{"formula": "CoV6Si", "sg": "Pm-3, No. 200", "xc": "DFT-r2SCAN", "mean net atomic charge of V from Bader analysis [e]": 0.50, "mean net atomic charge of Co from Bader analysis [e]": -1.52, "mean net atomic charge of Si from Bader analysis [e]": -1.50}
{"formula": "Sn3ZnPt4Y2", "sg": "P-4m2, No. 115", "xc": "DFT-r2SCAN", "mean net atomic charge of Y from Bader analysis [e]": 1.82, "mean net atomic charge of Pt from Bader analysis [e]": -1.33, "mean net atomic charge of Zn from Bader analysis [e]": 0.32, "mean net atomic charge of Sn from Bader analysis [e]": 0.46}